| crystal | symmetry | system | functional | remark | result |
|---|---|---|---|---|---|
| Pb2HfRuO6 | P4/mmm | at 3 GPa | HSE | - | calculated band gap 0.00 eV |
| Hf1 N6 Nb5 | No. 12 | uniaxial [100] strain of -3.6%, laterally clamped | r²SCAN | - | mean distance to the nearest neighbour 2.159 Å; shortest distance from N to its first shell of neighbours 2.135 Å; longest distance from N to its first shell of neighbours 2.345 Å |
| Hf2SnGeO8 | Immm | -1.6% biaxial strain in the (001) plane | GGA-PBE | - | hole mass (harmonic mean over directions) 1.733 m_e; energy relative to the unstrained cell 11.39 meV/atom; mean in-plane stress, positive in tension -9.724 GPa |
| As1 Ga2 Sb1 | No. 115 | - | optB88-vdW | doubtful: the k-mesh, or the interpolation on it, may be too coarse | density of states within about 0.2 eV of the Fermi level 0.411 states/eV per atom |
| Cd1 Ge1 S2 | No. 140 | (001) biaxial strain, ε = +1.2% | revTPSS | - | density of states at the Fermi level 0.356 states/eV per atom |
| Cd1 Se1 Te1 Zn1 | No. 25 | - | GGA-PBEsol | without LO-TO splitting | highest zone-center phonon 186 cm⁻¹ |
| Mo1 O6 Se1 | No. 123 | under 2.5 GPa | GGA-PBEsol | - | volume 12.7 Å³ per atom |
| Mo1 N2 Ru1 | No. 156 | - | AM05 | doubtful: it includes the strain energy of another functional's geometry | formation energy -0.12 eV per atom |